{"compound": "monoclinic hafnia", "space_group": "P21/c, monoclinic", "system": "Zr at the Hf position complexed with Sr at the Hf position, charge state -2", "method": "DFT-r2SCAN", "QTAIM charge of a single O atom 4.3 Å away from the defect centre [e]": -1.33}
{"compound": "α-quartz silica", "system": "Zr at the Si position complexed with Ga at the Si position, charge 0, spin 1/2, about C1 symmetry, nucleus: Zr with 4 O at 1.90 to 2.05 Å, part of the defect, 2.05 Å from the atom with the most spin", "method": "r²SCAN on HSE06 geometries", "remark": "HSE06, which gave the structure, may spread the hole too far", "⁹¹Zr quadrupole coupling constant CQ [MHz]": 20.6, "local spin population from Voronoi analysis [electrons]": -0.009}